First-principles data

crystal	symmetry	system	functional	remark	result
tetragonal Cu3CoTi4	No. 99	cadmium substituting for copper (next to 2 Co, 6 Cu and 6 Ti), 1 of 12 replaced	DFT-PBEsol	-	energy of substitution 0.5 eV
rock-salt barium oxide	-	silicon substituting for oxygen, 12.5% Si-doped	PBEsol+SOC	-	net magnetic moment of the simulation cell (spin only) 1.994 μB; highest spin magnetic moment among all atomic sites 0.457 μB; magnitude of the largest atomic orbital magnetic moment 0.019 μB
tetragonal Ru3Ti2Sc	No. 123	neutral scandium vacancy, 54 atoms per supercell, pure elements as reference	DFT-r2SCAN	doubtful	formation energy E_f 4.5 eV
orthorhombic AlGaInP3	No. 36	-	DFT-PBEsol	-	direction-averaged hole mass mh (harmonic mean) 0.294 m₀; Hill-averaged shear modulus GH 41.45 GPa; aggregate Young's modulus Y (VRH) 105.8 GPa; νH 0.276; Vickers hardness (empirical model) 6.259 GPa
orthorhombic Pb2Co25	No. 71	dopants close together	DFT-HSE06	doubtful: it includes the strain energy of another functional's geometry	pair binding energy (negative = bound) -0.363 eV
cubic AlIrFeNb	No. 216	(110) slab, 8.6 Å thick film	DFT-r2SCAN	-	work function φ 4.7 eV
orthorhombic Zn4Au2EuSrGe2	No. 38	-	PBEsol+SOC	-	DOS near EF (about ±0.4 eV) 0.741 states/eV per atom; highest spin magnetic moment among all atomic sites 6.448 μB; magnitude of the largest atomic orbital magnetic moment 0.468 μB; excess enthalpy over a mechanical mixture of I4mm EuAuZn2Ge and I4mm SrAuZn2Ge 1.207 meV per atom
monoclinic MoNb6	No. 12	(100) slab, 15.3 Å thick film	PET-OMAD-S (machine-learned potential)	-	surface energy per unit area 2.4 J m-2